According to ωB97M-V/C-PCM//B3LYP-D4, the aqueous reaction NH2OH + SiH3(GeH3) → SiH2(GeH3)(ONH2) + H2 (undissociated molecules at 1 mol/L in pure water, no explicit solvent) (remark: checked against only a few measurements) has a Gibbs energy of reaction at 25 °C of -45.5 kJ/mol. According to r2SCAN meta-GGA, an In atom (with a share of the trapped electrons; neighbours O at 2.15, 2.25, 2.27 and 2.55 Å; nearest metal Zn at 2.73 Å; 1.64 Å from the defect) at an O vacancy with one H 3.6 Å away (charge -1; as H on metal; the missing O was bonded to 4 Zn; the metals nearest to the vacant site are Zn at 1.6 Å, In at 1.6 Å, Zn at 1.9 Å, Zn at 3.3 Å and Zn at 3.5 Å) in amorphous indium gallium zinc oxide with an atomic ratio of In:Ga:Zn = 1:3:6 (remark: not checked against measurements; a learned potential made the glass; metals trap two of the electrons, and in HSE06 such forms are almost never as stable as charge +1; without the cell's charged background, about 0.2 eV higher per unit of positive charge; with the core hole its sign may differ) has an initial-state In 1s binding-energy shift (relative to its element's mean in the defect-free film) of 0.42 eV and an initial-state In 1s binding-energy shift (relative to the same atom without the defect) of 0.65 eV. According to HSE06 hybrid DFT, Ir on Ga's site in wurtzite GaN (P63mc) (in its lowest form at each charge) (remark: not checked against measurements) has a change in formation energy at a hydrostatic volume change of -1.5% (charge 0) of 87 meV, a change in formation energy at a hydrostatic volume change of +1.5% (charge 0) of -84 meV, a change in formation energy at +2% biaxial strain in the (001) plane (charge 0) of -326 meV, a change in formation energy at -1% strain under uniaxial stress along [100] in the most favourable orientation (charge 0) of 38 meV and a change in formation energy at +1% strain under uniaxial stress along [100] in the most favourable orientation (charge 0) of -71 meV. At the HSE06 hybrid DFT level, an N dangling bond (backed by three Ga) with added F near the interface of Al2SiO5 on GaN(0001) (1.2 Å into the GaN from interface 2, the N face, (000-1), of GaN against Al2SiO5) (remark: one site in one model; a lower structure may be missing; the passivant doesn't stay bonded at the defect; the defect moves or rebonds away from this site; its depth differs with its charge; this method missed its lab check) shows a transition level above valence band of GaN (0/-1) of 0.30 eV and a transition level above valence band of GaN (-1/-2) of 1.88 eV. According to a mean-field microkinetic model on rev-vdW-DF2 (worse than guessing on published processes), thermal ALD of Pt on Pt(111) using Pt(CH3)2(CO)2 and NH3 (doses: 10 Pa for 2 s then 100 Pa for 10 s, with 5 s purges) (remark: this model missed its lab check; the model has no sink for the precursor's carbon, so any that stays limits growth; saturation is unsure, as dense layers rebuild the surface; no growth of Pt, with solid C favoured; that may be false, as this functional puts deposition too far uphill) has a net Pt growth per cycle (100 °C) of 0.00 atoms/nm² and a net Pt growth per cycle (200 °C) of 0.043 atoms/nm². According to ωB97M-V//ωB97X-D3(BJ), the gas-phase dissociative electron attachment e⁻ + Zr(OMe)4(NHMe2) → Zr(OMe)3(NHMe2)⁻ + OCH3 (remark: not checked against measurements) has a thermochemical threshold energy at 0 K of 4.94 eV. At the r²SCAN+rVV10//rev-vdW-DF2 level, the reaction CCO* → CO* + C* on Al/Ru-terminated RuAl(110) (remark: the same calculation in rev-vdW-DF2 missed its lab check; the slab's lower magnetic state isn't used) shows an activation barrier from the adsorbed reactant of 0.32 eV. At the r²SCAN+rVV10 + harmonic transition-state theory on rescaled r²SCAN geometries and vibrations level, interstitial S (S_i) diffusion in dititanium nitride (P42/mnm, tetragonal) (parallel to [001], the direction of highest diffusivity, at equilibrium S replaces one N and pushes it off its site) (remark: not checked against measurements; the lowest interstitial has a host atom off its site, which may take a high barrier to reach; in the undisturbed crystal it would dissolve less, bind to vacancies more strongly and perhaps move faster; one saddle of the network is mostly a move of host atoms, with an assumed prefactor; reaching this path from the most stable site may cost more) shows a log10 of the diffusivity in m²/s (100 °C) of -15.7, a log10 of the diffusivity in m²/s (400 °C) of -11.9, a log10 of the diffusivity in m²/s (800 °C) of -10.1, an activation energy of diffusion (Arrhenius slope at 400 °C) of 0.63 eV and a log10 of the diffusion prefactor D0 in m²/s (400 °C) of -7.2. According to r²SCAN on r²SCAN+rVV10 geometries, a C atom (in CO; bonded to O, and to C and Si of the surface) of reacted CO (turned into C2H3O (with CH3 from the slab, on Si)) on amorphous SiO2 bearing 2.1 trimethylsiloxy (OSiMe3) groups and 2.1 OH per nm² (θ = 0.69 nm⁻²) (remark: one small patch, and a learned potential made the glass; the surface is metastable, as it has a lower form; other products may be lower; less sure, as electrons probably drifted into a level that the hole pulls down) has a Bader charge of C (with the core hole, counting its charge) of -0.25 e and an adsorbate's gain of Bader electrons with the core hole (which overstates the charge transfer) of 0.87. According to harmonic transition-state theory on RPBE//rev-vdW-DF2, the elementary step CH3OH* → CH3O* + H* on EtCp-covered Ru(10-15) (1.8 EtCp nm⁻²) (lateral cell area: 1.69 nm²) (remark: any barrier to entering the layer is left out) has a log10 of the reaction probability per collision from the gas (300 °C, if the layer doesn't block it) of -6.4. According to HISS, As on Ga's site near the interface of HfO2 on GaAs(110) (1.1 Å into the GaAs from interface 2, the lower (110) face of GaAs against HfO2, at a site bonded to 3 As + 1 O, Fermi level at the VBM of GaAs, against grey As and α-Ga) (remark: one site in one model; includes a wider rearrangement of the stack; not converged with the cell's size; a hybrid's energy for a metal is a doubtful reference; not checked against measurements) has a formation energy (charge -1) of 3.77 eV. According to PBE0-D3(BJ)//ωB97X-D3(BJ), the gas-phase dissociative ionization e⁻ + NbO(OH)(OiPr)2 → NbO(OH)(OiPr) + OiPr⁺ (rearranged) + 2 e⁻ (remark: not checked against measurements) has a thermochemical threshold energy at 0 K of 10.25 eV. According to optB88-vdW//rev-vdW-DF2, Nb(CH3)3Cl2 on Si-terminated NbSi2(10-12) with 3.3 preadsorbed N(CH3)2 per nm² (lateral cell area: 1.53 nm²) (remark: the same calculation in rev-vdW-DF2 missed its lab check on clean surfaces; the layer rearranges into a higher form than its reference, and a lower one may exist; the search may have missed a lower arrangement of the layer) has an adsorption energy (negative if bound) of -0.76 eV and a change in adsorption energy from the clean surface (positive if weaker) of 0.80 eV. According to r²SCAN on HSE06 geometries, an In atom occupying a Zr lattice site (In_Zr) in monoclinic zirconia (q = 0, S = 1/2, approximately C1 symmetry) (remark: a lower, rearranged state exists) has a net spin on all the In atoms of 0.00 electrons, a net spin on all the O atoms of 1.04 electrons and a net spin on all the Zr atoms of -0.04 electrons. According to r²SCAN molecular dynamics, one impact of a neutral 50 eV Ar atom on (2×1)-reconstructed silicon (100) surface with one fluorine atom bonded to each dimer atom (straight down the normal, aimed 1.28 Å off the F atom sitting 1.5 Å above the top and 1.26 Å off the Si atom at the top, slab at 0 K, depth measured downward from the host's highest atom, negative above) (remark: one trajectory, not a mean) has a kinetic energy of the slab (at 330 fs) of 12.24 eV, a kinetic energy of the slab (at 372 fs) of 10.87 eV and a kinetic energy of the slab (at 540 fs) of 9.32 eV. According to HSE06 hybrid DFT, a Si atom (bonded to 3 O at 1.62 to 1.69 Å and 1 Si at 2.48 Å; 1.2 Å from the defect's centre; 3.7 Å into the amorphous SiO2 from the interface) at an O vacancy (charge 0; 2.6 Å into the amorphous SiO2 from the interface) in a stack of SiO2/4H-SiC(1-100) (remark: one small model of the interface) has an intrinsic-atomic-orbital (IAO) charge of Si (ground state) of 1.44 e.